DFT results

surface reaction CHCCHCCCH* + O* ⟶ CHCCCHCC* + OH* on the Ru(10-11) slab by RPBE//rev-vdW-DF2 -> energy barrier measured from the isolated adsorbed reactants 1.59 eV
titanium silicide Ti5Si3 [P6_3/mcm, #193], hop of a host Si atom into an adjacent Si vacancy, 3.02 Å jump with fractional vector -0.22, 0, 0.5 by PBEsol + a wind-force scattering model (remark: the same calculation in r2SCAN missed its lab check; may be far off, as the crystal has few carriers; not relaxed in its magnetic state; its sign is often wrong in transition metals) -> wind effective charge–resistivity product K for current along the hop direction (negative if the atom is pushed with the electrons) -364 micro-ohm cm
diamond (C), substitutional Co, in its lowest form at each charge by DD-r2SCAN -> minimum principal component of the elastic dipole tensor, charge state -1, Fermi level at the valence band maximum (positive for expansion) 16.3 eV, middle principal elastic dipole moment at charge -1, Fermi level at VBM (sign convention: positive expands the crystal) 30.1 eV, largest principal value of the elastic dipole tensor in charge state -1 with the Fermi level at the VBM (positive for lattice expansion) 30.1 eV
indium antimonide InSb [F-43m, #216], in tension along [100], other stresses relaxed by DFT (r2SCAN) (remark: this method missed its lab check) -> ideal strength in tension (first peak of the true stress vs. strain curve) 10.5 GPa, ideal strength to Young's modulus ratio 0.261
[Ru(HO2)2(OH)(H2O)3](aq), octahedral, doublet, ligand bound by 2 O, protonated at O ×2; ligand, in any protonation state: peroxide by B3LYP-D4/C-PCM with no outer waters -> distance between ruthenium and the coordinating oxygen of the ligand 1.982 Å, Ru–OH distance 1.960 Å, d_min(Ru–OH2) 2.122 Å, greatest ruthenium–oxygen bond length to an aqua ligand 2.182 Å
cubic zinc-blende AlN with 8.33% of the cations substituted by B and 8.33% by Lu, stress-free, one quasi-random Al40B4Lu4N48 cell by HSE06 on r2SCAN+rVV10 geometries (remark: this method missed its lab check) -> calculated VBM–CBM gap (counting any defect levels) 4.09 eV
RhSi [Pnma], antisite disorder, long-range order parameter 0.90, where 1 is ordered and 0 random by DFT (PBEsol) (remark: a cell changed shape, which a film might not allow) -> density ρ 7.92 g/cc, volume dilatation referred to a perfect lattice of as many sites (uncertain by no less than 0.5 percentage points) 1.7 %
intermediate minimum on the potential energy surface for the gas-phase ligand exchange MoO2I2 + AlCl3 → MoO2ClI + AlCl2I, singlet, with both the old and the new bonds by ωB97X-D3(BJ) -> entropy minus the summed entropies of the isolated reactants, all at 1 bar and 298 K -161.7 J/(mol K), sum of Hirshfeld charges on the atoms of the first reactant 0.17 e
W [Im-3m], in shear on (001) along [100], other stresses relaxed by RPBE -> shear stress (true) at 1.4% applied shear strain 1.97 GPa, shear stress (true) at 3.5% applied shear strain 4.89 GPa, shear stress (true) at 7% applied shear strain 9.86 GPa, shear stress (true) at 10.5% applied shear strain 14.7 GPa, shear stress (true) at 14% applied shear strain 19.3 GPa, shear stress (true) at 17.5% applied shear strain 23.1 GPa
Si0.5Ge0.5(100) fully covered by OH–Si–Ge–H dimers, with the adsorbates on alternating sides of the row, etch step (*Ge)(*GeH)(*Si)Si(OH) + HF(g) + HF(g) → (*GeH)(*Si)SiF(OH) + *GeH + HF(g) (HF breaking the Si-Ge back bond, with a second HF as the proton's relay), at the Si that starts bonded to O at 1.66, Si at 2.36, Ge at 2.39 and Ge at 2.47 Å, whose 2.39 Å bond breaks, 1.22 nm² cell by r2SCAN+rVV10 (remark: its k-points omit Γ, so the gap may be too wide; one random arrangement of the alloy) -> E_LUMO − E_vac of the slab (after the step, any gaseous product desorbed) -3.25 eV
parallel bilayer of HfS2 on GaS in AbbA AbC stacking, sites lettered from the bottom, anions in capitals, strained to a common lattice by DFT (LDA) (remark: not checked against measurements) -> ΔE relative to the AbbA BcA configuration 60.12 meV per unit cell, distance from the top atomic plane of the lower layer to the bottom atomic plane of the upper layer 3.513 Å, potential step (top vacuum minus bottom vacuum) -183.7 mV
InGaZnO4 in the amorphous state, O atom (bonded to 3 In; 3.12 Å from the defect) at interstitial H (charge -1; as a hydroxyl; nearest metals Ga at 2.4 Å, In at 2.6 Å, Ga at 2.7 Å, Zn at 2.8 Å and In at 3.3 Å) by LAK on r2SCAN geometries (remark: such values missed their lab check; a learned potential made the glass; it may ionize in a larger cell; metals trap two of the electrons, and in HSE06 such forms are almost never as stable as charge +1) -> electric quadrupole coupling constant C_Q of the O-17 nucleus 4.92 MHz
silanol-terminated alpha-cristobalite SiO2 (101) surface (4.9 single OH/nm²) after a HCl uptake of 0.6 molecules/nm², 1.63 nm² cell by r2SCAN+rVV10 -> change in the vacuum level from the unmodified surface, with potentials aligned deep in the slab -0.01 eV
amorphous In-Ga-Zn-O (In:Ga:Zn = 2:2:1), Ga atom (bonded to 4 O; 3.55 Å from the defect) at interstitial H (charge -1; as a hydroxyl; nearest metals Zn at 2.6 Å, In at 2.7 Å, In at 2.8 Å, In at 3.0 Å and Ga at 3.2 Å) by DFT (r2SCAN) (remark: such values missed their lab check; a learned potential made the glass; metals trap two of the electrons, and in HSE06 such forms are almost never as stable as charge +1; includes a lasting rearrangement of the glass) -> nuclear quadrupole coupling constant C_Q of ⁷¹Ga 17.6 MHz, asymmetry parameter η of the electric field gradient tensor 0.76
Pca2₁ HfO2 with 6.25% Ce on the cation sites, (001) film at +2% biaxial strain, one quasi-random Hf30Ce2O64 cell, uniform polarization reversal with oxygen crossing the cation planes, through Pbcm by HSE06 on r2SCAN+rVV10 geometries -> calculated VBM–CBM gap (at the transition state) 3.61 eV
SiMe4 adsorbed on Ge(100)-(2×1), with one H on each dimer atom, coverage 0.78 per nm², intact by r2SCAN+rVV10 (remark: not checked against measurements) -> E_slab+ads − E_slab − E_ads,free -0.29 eV